[r2SCAN+rVV10] single Ru adatom on Ta(110) covered by one pseudomorphic Mo layer (remark: not checked against measurements; the added element's arrangement is assumed): surface migration energy by the hopping mechanism, easiest direction = 0.779 eV, activation barrier for atomic exchange between the adatom and the surface layer = 1.134 eV